Calculated properties

r²SCAN molecular dynamics run on amorphous Si₂N₂O with NH₂, OH and NH at 1.7, 3.4 and 3.4 per nm² respectively, recoil ejection of O from the surface, PKA: O with 2 O–Si bonds to the surface, depth from topmost atom: 2.79 Å, E_PKA = 17.06 eV, direction: outward normal, cell: 1.18 nm², temperature: 0 K, one trajectory (remark: a learned potential made the glass) finished: out-of-plane kinetic energy of the oxygen atom at 43.6 fs = 2.31 eV, out-of-plane kinetic energy of the oxygen atom at 52.6 fs = 2.11 eV
r²SCAN molecular dynamics run on bare anatase TiO2(101), recoil ejection of O from the surface, kick along the outward normal to the O atom, which has 2 O-Ti bonds to the surface and is outermost, 1.16 nm² cell at 0 K, one trajectory after a recoil of 9.947 eV finished: out-of-plane kinetic energy of the oxygen atom at 5.09 fs = 7.91 eV, out-of-plane kinetic energy of the oxygen atom at 11.2 fs = 4.74 eV, out-of-plane kinetic energy of the oxygen atom at 18.98 fs = 3.05 eV, out-of-plane kinetic energy of the oxygen atom at 26.69 fs = 2.14 eV, out-of-plane kinetic energy of the oxygen atom at 37.64 fs = 1.35 eV, out-of-plane kinetic energy of the oxygen atom at 52.86 fs = 0.84 eV
r²SCAN molecular dynamics run on bare α-Al2O3(1-102), recoil ejection of O from the surface, kick along the outward normal to the O atom, which has 4 O-Al bonds to the surface and lies 0.92 Å below the highest atom, 1.22 nm² cell at 0 K, one trajectory after a recoil of 13.66 eV finished: out-of-plane kinetic energy of the oxygen atom at 4.26 fs = 12.49 eV, out-of-plane kinetic energy of the oxygen atom at 8.84 fs = 10.17 eV, out-of-plane kinetic energy of the oxygen atom at 13.08 fs = 8.07 eV, out-of-plane kinetic energy of the oxygen atom at 18.97 fs = 5.68 eV, out-of-plane kinetic energy of the oxygen atom at 26 fs = 4.03 eV, out-of-plane kinetic energy of the oxygen atom at 32.81 fs = 3.06 eV